Computed values

| compound | case | method | remark | result |
|---|---|---|---|---|
| low-cristobalite SiO2(101) carrying 4.9 single (Q³) SiOH groups per 100 Å² | reaction O-SiH2(NHtBu)* + HCOOH → O-SiH2(O2CH)* + tBuNH2 (co-reactant's ligand exchange; following O-H* + SiH2(NHtBu)2 → O-SiH2(NHtBu)* + tBuNH2; the grafted Si is bonded to one O of the surface), in-plane supercell area of 1.63 nm² | rev-vdW-DF2//r²SCAN+rVV10 | r2SCAN+rVV10 missed its lab check on barriers; a barrierless path may exist; a higher saddle may lie on the way; a lower path may exist; the saddle covers only a later part of the step | Ea (from the adsorbed state) 0.29 eV; relative energy of the TS (separated reactants = 0) -0.36 eV; overall activation energy (maximum energy increase from any state to any later state, including desorption) 0.71 eV |
| Ge(100)-(2×1), with one H on each dimer atom | etch step (*Ge)2(*GeH)Ge(OCH3) + HF(g) → (*Ge)2GeF(OCH3) + *GeH2 (HF breaking the Ge-Ge dimer bond), 1.28 nm² cell | RPBE//r²SCAN+rVV10 | r2SCAN+rVV10 missed its lab check on barriers | energy barrier from the adsorbed reactants to the transition state 1.48 eV; relative TS energy (separated reactants = 0) 1.18 eV; reverse activation barrier 1.30 eV |
| otherwise H-passivated Si(001)-(2 × 1) surface | reaction Ga(CH3)2* + H* → GaCH3* + CH4(g) (elimination from an adsorbed fragment; the group's CH3 leaves with the other site's H, and its Ga atom bonds to that site) at the two atoms of one dimer (Si-Ga(CH3)2 and Si-H), in-plane supercell area of 2.36 nm² | r²SCAN+rVV10 | not checked against measurements | Ea 1.89 eV; transition-state energy relative to the adsorbed products 1.19 eV |
| fluorinated w-ZnO(10-10) (11.9 F/nm²) | ligand transfer F* + CH3COCl → Cl* + CH3COF, which hands Cl to a top Zn atom (originally bonded to 4 F and 1 O), surface area of 1.34 nm² per cell | ωB97M-V//r²SCAN+rVV10 | r2SCAN+rVV10 missed its lab check on barriers; a higher saddle may lie on the way; other bonds change too; the barrier may be largely the molecule's release from another site; the surface is metastable, as it has a lower form | intrinsic activation energy (relative to the adsorbed reactant) 0.29 eV |
| clean (110) face of InP | reaction CBr4(g) → CBr3* + Br* (dissociative adsorption; CBr3 goes to the P atom and Br to the In atom) at two top atoms that face each other across a trough (bare In and bare P), A = 1.47 nm² per surface cell | r²SCAN+rVV10 | this method missed its lab check on barriers | activation barrier from the adsorbed state 0.52 eV; saddle-point energy relative to the separated reactants -0.23 eV; energetic span δE, max(Ej − Ei) with state j after state i 0.52 eV |
| ScF3(100) (6-fold coordinated site) | ligand transfer F* + AlCl(CH3)2 → Cl* + AlF(CH3)2, which hands Cl to a top Sc atom (originally bonded to 6 F), surface area of 1.62 nm² per cell | HSE06-D3(BJ)//r²SCAN+rVV10 | r2SCAN+rVV10 missed its lab check on barriers; a higher saddle may lie on the way; a lower path may exist | intrinsic activation energy (relative to the adsorbed reactant) 0.67 eV; transition-state energy vs. reactants at infinite separation -1.57 eV; ETS − E_products(ads) 1.01 eV; overall energy barrier, desorption included (largest energy rise from any state to any later state) 2.48 eV |
| clean alpha-Al2O3 (1-102) | etch step CF3I(g) → CF3 (on 1 Al and 1 O) + I (on 2 Al) (CF3I breaking its C-I bond), simulation cell of 1.22 nm² | RPBE//r²SCAN+rVV10 | not checked against measurements | energy barrier from the adsorbed reactants to the transition state 1.91 eV; relative TS energy (separated reactants = 0) 2.11 eV; reverse activation barrier 2.85 eV; overall barrier height (largest energy of any state relative to any preceding state) 2.11 eV |
| 4H-SiC(0001), with one H on each top Si atom | etch step (*C)3Si• + CH3Cl(g) → (*C)3SiCl + CH3(g) (the dangling bond taking Cl from CH3Cl), 0.98 nm² cell | HSE06-D3(BJ)//r²SCAN+rVV10 with a CCSD(T) cluster correction | this method missed its lab check on barriers; on the hexagonally stacked one of this polytype's two terraces; semilocal DFT tends to lower or remove radicals' barriers | energy barrier from the adsorbed reactants to the transition state 0.25 eV; relative TS energy (separated reactants = 0) 0.05 eV; transition-state energy relative to the adsorbed products 1.46 eV; overall activation energy (maximum energy rise from any state to any later state, desorption included) 0.25 eV |